First-principles data

According to r2SCAN, GaCr2Ti2S8 (Imm2) has a Cr quadrupolar coupling magnitude of 3.74 MHz, a highest NQR transition frequency for Cr of 1.87 MHz, an electric field gradient V$_{zz}$ at Ti of 2.93 ×10²¹ V/m², a Ti quadrupolar asymmetry parameter η$_Q$ of 0.48, a Ti quadrupolar coupling magnitude of 17.5 MHz and a highest NQR transition frequency for Ti of 3.66 MHz.
At the r2SCAN+rVV10 level, C$_{11}$H$_{11}$ClN$_2$O (P2$_1$) shows a distance to the convex hull of 230 meV per atom, a cohesive energy of 4.92 eV/atom and a density of 1.50 g/cm³.
At the r2SCAN level, Ti$_3$ZnN (P6$_3$/mmc) shows a reflectance at a wavelength of 450 nm of 51 %, a reflectance at a wavelength of 550 nm of 57 %, a reflectance at a wavelength of 633 nm of 55 % and a reflectance at a wavelength of 650 nm of 55 %.
According to r2SCAN+rVV10, Ca$_4$NS (P2/m) has a NN Ca–N separation of 2.44 Å and a NN Ca–S separation of 2.76 Å.
At the r2SCAN+rVV10 level, InGaTe (P3m1) shows an electronic density of states at the Fermi level N(E$_F$) of 0.29 per eV per atom.
According to r2SCAN, TlMnSe$_2$ (R$\bar{3}$m) has a Tl 6s PDOS at E$_F$ (states/eV/Tl atom) of 0.076, a Tl 6p PDOS at E$_F$ (states/eV/Tl atom) of 0.079, a Mn 3d PDOS at E$_F$ (states/eV/Mn atom) of 0.25 and a Se 4p PDOS at E$_F$ (states/eV/Se atom) of 0.41.
According to r2SCAN+rVV10, Tl$_2$PbI$_2$Br$_2$ (I4/mmm) has a m$_n$* parallel to the (001) plane of 0.21 m₀.
According to HSE06, Cs$_2$ZrI$_5$Br (I4mm) has a calculated min. direct gap of 2.61 eV, a calculated energy gap including spin-orbit interaction of 2.31 eV and a calculated spin-orbit-corrected direct band-gap energy of 2.33 eV.
At the r2SCAN+U+rVV10 level, C$_2$H$_7$MnO$_8$P (P2$_1$/c) shows a distance to the convex hull of 94 meV per atom and a density of 2.47 g/cm³.
At the r2SCAN level, Ni13Rh2 (P-1) shows an average Bader volume per Ni atom of 10.6 Å^3 and an average Bader volume per Rh atom of 14.1 Å^3.
According to r2SCAN+U, BaTi$_8$O$_{16}$ (C2/c) has a bulk modulus B$_0$ of 134 GPa.
At the r2SCAN+rVV10 shifted to the HSE06 gap level, C$_{12}$H$_{12}$CdO$_6$ (C2/c) shows a RI (long-wavelength limit) of 1.91, an electronic contribution to the dielectric constant of 3.65, a n at 589 nm of 2.08, a long-wavelength birefringence of 0.222, a birefringence value (Δn) at λ = 589 nm of 0.423 and an Abbe coefficient of 5.1.
According to r2SCAN, Pd$_5$AlSb (P4/mmm) has a reflectance at a wavelength of 450 nm of 53 %, a reflectance at a wavelength of 550 nm of 56 %, a reflectance at a wavelength of 633 nm of 62 % and a reflectance at a wavelength of 650 nm of 63 %.
At the r2SCAN level, La3Zn2Ga (P4/mmm) shows an interband ε$_2$ at 0.5 eV of 30, an interband ε$_2$ at 0.75 eV of 27, an interband ε$_2$ at 1 eV of 36, an interband ε$_2$ at 1.25 eV of 40, an interband ε$_2$ at 1.5 eV of 32 and an interband ε$_2$ at 2 eV of 22.
According to r2SCAN, Mo2IrB2 (P4/mbm) has a Re ε$_r$ at 633 nm wavelength of 9.5 and an imaginary part of the relative permittivity at 633 nm of 28.
At the r2SCAN level, K3Ca2PtO6 (C2/m) shows a ρ × λ (worst axis) of 117 ×10⁻¹⁶ Ω m² and a charge-current spin polarization P$_j$ of -100 %.
At the r2SCAN level, Ca5PdGa2 (I4/mcm) shows a spectral width of the indefinite-permittivity range of 0.00 eV and an average imaginary part of the interband relative permittivity (800–2500 nm) of 33.
At the r2SCAN level, NASICON-type CaZr$_4$(PO$_4$)$_6$ shows a single-crystal elastic constant C15 of 0.5 GPa.
According to r2SCAN, Y$_2$RuAuAl$_4$ (Amm2) has an interband ε$_2$ at 0.5 eV of 58, an interband ε$_2$ at 0.75 eV of 40, an interband ε$_2$ at 1 eV of 25, an interband ε$_2$ at 1.25 eV of 20, an interband ε$_2$ at 1.5 eV of 21 and an interband ε$_2$ at 2 eV of 19.
According to r2SCAN shifted to the HSE06 gap, Na$_4$GeO$_4$ (P$\bar{1}$) has a direct optical absorption onset E$_{onset}$ at 1 μm⁻¹ of 4.92 eV, a calculated E$_{onset}$ − E$_g$ of 0.26 eV, a direct optical absorption onset E$_{onset}$ at 10 μm⁻¹ of 5.34 eV, an absorption coefficient at 589 nm from direct transitions of 0.00 per μm and a η$_{max}$ of an ideal 0.5 μm thick solar cell (direct transitions only) of 0.0 %.
At the r2SCAN level, CaLa2Rh (R-3m) shows a ħω_p of 3.02 eV, an rms electron group velocity at E$_F$ of 3.71 ×10⁵ m/s, a ρ$_0$ × λ of 21.3 ×10⁻¹⁶ Ω m², a lowest free-carrier plasma energy of 2.72 eV, an ω$_p$,max of 3.16 eV and a figure of merit ρλ along the optimal transport axis of 19.9 ×10⁻¹⁶ Ω m².
According to r2SCAN, Pt9AuSn2 (P4/mmm) has a spectral width of the indefinite-permittivity range of 0.00 eV and an average imaginary part of the interband relative permittivity (800–2500 nm) of 38.
At the r2SCAN + spin-orbit coupling level, CsLaCuCl$_5$ (C2/c) shows a r²SCAN energy gap with spin-orbit interaction of 2.35 eV.
At the r2SCAN level, the 119Sn Mössbauer spectrum of Rh2AuSn2 (P4/mbm) shows a δ(Sn) relative to CaSnO$_3$ or SnO$_2$ of 1.53 mm/s, a quadrupole splitting (QS) at the Sn site of 1.33 mm/s, an electric field gradient V$_{zz}$ at Sn of -15.3 ×10²¹ V/m² and a Sn quadrupolar asymmetry parameter η$_Q$ of 0.56.